* glaserite-type Rb3NaRu2O8, neutral vacancy on the O sublattice (2-fold site), 42-site supercell: HSE06 calculated widest gap near the Fermi level 2.366 eV, calculated gap between filled and empty levels 2.366 eV, net spin moment of the cell 12 μB, largest spin moment on one atom 1.037 μB
* ZrIr5P (P4/mmm, No. 123), substitutional Nb impurity at the Zr site, 1 out of 4: r²SCAN substitution energy 0.3 eV
* MnNi5Se8 (I-4m2, No. 119), substitutional Fe impurity at the Ni site (6-fold site), 1 out of 10: r²SCAN (remark: doubtful) density of states within about 0.4 eV of the Fermi level 0.504 states/eV per atom, spin polarisation near the Fermi level -41.65 %, net spin moment of the cell 6.317 μB, largest spin moment on one atom 3.867 μB
* Cd3SnTe4 (I-42m, No. 121), neutral vacancy on the Cd sublattice (site 2 of 2), 32-atom host supercell, chemical potentials taken from the elemental phases: r²SCAN (remark: doubtful) formation energy 0.9 eV
* Ru10SiGe (C2/m, No. 12): mBEEF density of states within about 0.4 eV of the Fermi level 1.008 states/eV per atom
* K2MgH4Cr2O10 (P-1, No. 2), substitutional Ta impurity at the Cr site, 1 out of 6: HSE06 lattice constant a 5.713 Å, lattice constant b 6.508 Å, lattice constant c 7.700 Å, mean distance from the doped site to its 4 nearest neighbours 1.855 Å, change in volume per atom 1.801 %
* Co5Pt7 (Cm, No. 8), substitutional Fe impurity at the Co site (site 4 of 5), 1 out of 15: r²SCAN substitution energy -0.3 eV
* Hg3Zn2Se2Te3 (Cm, No. 8): PET-OMAD-S (machine-learned potential) bulk modulus 46 GPa
* anti-ThCr2Si2-type La2BiO2, substitutional Nb impurity at the La site, Nb doping level: 25%: PBEsol+DMFT largest lasting moment of a d shell in the paramagnet 0.388 μB, largest instantaneous moment of a d shell 1.552 μB
* In2PAs (010) surface (Pmc21, No. 26), d_slab = 14.6 Å: HSE06 surface energy 0.5 J/m²
* Nb2Rh2InSb (I-42d, No. 122), neutral Rh-on-Sb antisite defect, 24-atom host supercell, chemical potentials taken from the elemental phases: HSE06 (remark: doubtful: it includes the strain energy of another functional's geometry) formation energy 4.3 eV
* wurtzite ZnTe (P63mc, No. 186), substitutional Nb impurity at the Zn site, 1 out of 18: r²SCAN net spin moment of the cell 3 μB, largest spin moment on one atom 1.988 μB
* ZrPd2O6 (P-31m, No. 162), substitutional Ag impurity at the Pd site, 1 out of 6: r²SCAN substitution energy 2.7 eV
* Zr4Ta2Si3C2 (C2): r²SCAN mean distance from C to its 6 nearest neighbours 2.389 Å, mean distance from Si to its 6 nearest neighbours 2.570 Å
* In3Ga4P4As3 (R3m, No. 160), neutral In-on-As antisite defect (next to 1 Ga and 3 In), 42-site supercell: PBEsol (remark: doubtful: it relaxed to a cell whose proportions differ from the given one's by over 8%) net spin moment of the cell 0.444 μB, largest spin moment on one atom 0.047 μB
* NiAgCu2 (100) surface (I4/mmm, No. 139), d_slab = 3.7 Å: HSE06 density of states within about 0.2 eV of the Fermi level 0.362 states/eV per atom